Within optB86b-vdW, Ba<sub>2</sub>Au (P-3m1) is found to have a density of states N(E) averaged over approximately E<sub>F</sub> ± 0.2 eV of 0.830 states/eV per atom and a Fermi-surface average of v<sub>F</sub> of 4.252 10⁵ m/s.

Within rVV10, C15 LaCo<sub>2</sub> is found to have a density of states N(E) averaged over approximately E<sub>F</sub> ± 0.2 eV of 1.179 states/eV per atom, a spin polarisation in the vicinity of the Fermi level of -41.62 % and a largest on-site spin moment of 0.794 μB.

Pt<sub>6</sub>CdAg<sub>3</sub> (Pm) (biaxially strained by +0.75% in the (010) plane) was studied in WC, where its density of states N(E) averaged over approximately E<sub>F</sub> ± 0.2 eV equals 0.638 states/eV per atom.

Within r2SCAN+rVV10, ordered Zr<sub>0.5</sub>Ti<sub>0.5</sub>SeTe (P3m1) (uniaxial strain ∥ [11-20]: +1%, transverse dimensions constant) is found to have a density of states N(E) averaged over approximately E<sub>F</sub> ± 0.2 eV of 0.272 states/eV per atom.

ReRh<sub>2</sub> (Immm) was studied in rev-vdW-DF2, where its density of states N(E) averaged over approximately E<sub>F</sub> ± 0.2 eV equals 0.900 states/eV per atom and its Fermi-surface average of v<sub>F</sub> equals 4.511 10⁵ m/s.

BaSr<sub>2</sub>GaO (P4/mmm) was studied in r²SCAN, where its density of states N(E) averaged over approximately E<sub>F</sub> ± 0.2 eV equals 0.779 states/eV per atom, its polarization-averaged intraband plasma energy equals 2.894 eV, its intraband plasma energy for polarisation parallel to the basal plane equals 3.072 eV, its free-carrier plasma energy in the c direction equals 2.501 eV, its direction-averaged ρλ equals 22.21 10⁻¹⁶ Ω m² and its ρ<sub>0λ</sub> within the basal plane equals 19.45 10⁻¹⁶ Ω m².

Within HSE03, MgTi5 (P-6m2) (at 15 GPa) is found to have a density of states N(E) averaged over approximately E<sub>F</sub> ± 0.2 eV of 0.569 states/eV per atom.

Within r²SCAN, Mg3Sc2Ru (P4/mmm) is found to have a density of states N(E) averaged over approximately E<sub>F</sub> ± 0.2 eV of 0.406 states/eV per atom, a polarization-averaged intraband plasma energy of 4.874 eV, an intraband plasma energy for polarisation parallel to the basal plane of 4.658 eV, a free-carrier plasma energy in the c direction of 5.279 eV, a direction-averaged ρλ of 14.74 10⁻¹⁶ Ω m² and a ρ<sub>0λ</sub> within the basal plane of 16.32 10⁻¹⁶ Ω m².

Within LDA, BaCuPF (P4/nmm) is found to have a density of states N(E) averaged over approximately E<sub>F</sub> ± 0.2 eV of 0.342 states/eV per atom.

Within PBEsol, TaCu6Al (P4/mmm) is found to have a density of states N(E) averaged over approximately E<sub>F</sub> ± 0.2 eV of 0.627 states/eV per atom.

Within HSE06, Hf<sub>2</sub>TiMoN<sub>4</sub> (P2/m) is found to have a density of states N(E) averaged over approximately E<sub>F</sub> ± 0.2 eV of 0.195 states/eV per atom.

Within PBEsol, beta-manganese monoboride is found to have a density of states N(E) averaged over approximately E<sub>F</sub> ± 0.2 eV of 0.611 states/eV per atom, a spin polarisation in the vicinity of the Fermi level of 31.41 % and a largest on-site spin moment of 1.757 μB.

Ti<sub>2</sub>Bi (I4/mmm) (biaxially strained by +3% in the (100) plane) was studied in HSE06, where its density of states N(E) averaged over approximately E<sub>F</sub> ± 0.2 eV equals 0.582 states/eV per atom, its strain energy equals 11.60 meV atom⁻¹ and its mean in-plane stress σ<sub>∥</sub> (positive = tensile) equals 3.847 GPa.

Within HISS, ordered Mg<sub>0.5</sub>Zn<sub>1.5</sub>Ag (P6/mmm) is found to have a density of states N(E) averaged over approximately E<sub>F</sub> ± 0.2 eV of 0.239 states/eV per atom.

Within HSE06, LaZnAl (Imm2) (biaxially strained by +2% in the (001) plane) is found to have a density of states N(E) averaged over approximately E<sub>F</sub> ± 0.2 eV of 0.308 states/eV per atom, a strain energy of 6.686 meV atom⁻¹ and a mean in-plane stress σ<sub>∥</sub> (positive = tensile) of 2.291 GPa.

Within HSE06, Fr<sub>2</sub>ZnF<sub>5</sub> (P4/mmm) (uniaxially strained by +1% along [110]) (remark: doubtful: the average over energy may be far from the value at the Fermi level itself, and can even change the other way) is found to have a density of states N(E) averaged over approximately E<sub>F</sub> ± 0.2 eV of 0.705 states/eV per atom.